Calculated properties

According to HSE06 on r2SCAN geometries, an O atom (bonded to 2 Ga and 2 Zn; 3.51 Å from the defect) at an O vacancy (charge +2; the missing O was bonded to 2 Ga and 1 Zn; nearest metals Ga at 2.1 Å, Ga at 2.7 Å, Zn at 2.7 Å, Ga at 3.4 Å and Zn at 3.9 Å) in amorphous InGaZnO4 (cooled at 270 K/ps) (remark: such values missed their lab check; a learned potential made the glass) has a NQCC C_Q for ¹⁷O of 1.95 MHz.